Computed values

With r2SCAN, we obtain for Pt2Mo-type MoNi2 (biaxial ε∥ = -1.5%, (001) plane) a density of states within about 0.2 eV of the Fermi level of 0.660 states/eV per atom, a mean Fermi velocity of 3.984 10⁵ m/s, an energy relative to the unstrained cell of 7.903 meV/atom and a mean in-plane stress, positive in tension of -7.128 GPa.

Calculations on Ag2W (Immm, orthorhombic) with PBEsol+SOC yield a density of states within about 0.2 eV of the Fermi level of 1.054 states/eV per atom.